DFT results

PBEsol run on MoAl5 [P6322, hexagonal], molybdenum-site tungsten, on 1 of 6 sublattice sites finished: near-Fermi-level density of states (DOS, window half-width ≈ 0.4 eV) = 0.198 states/eV per atom
HISS run on (100) Cu2CdSiS4 surface [I-42m, tetragonal], 5.4 Å thick film finished: CBM depth below vacuum = 4.4 eV
vdW-DF run on (11-20) Ti4SiC2Sb surface [P-6m2, hexagonal], 7.8 Å thick film finished: work function Φ = 3.5 eV
r2SCAN run on Gd2Ti2O7 [Fd-3m], Sc substituting for Ti, 1 in 8 (remark: doubtful: it includes the strain energy of another functional's geometry) finished: substitution energy E_sub = 1.8 eV